Simulation summary

* Y3Si5 in P-62m: r2SCAN meta-GGA cell volume per atom 20 A^3/atom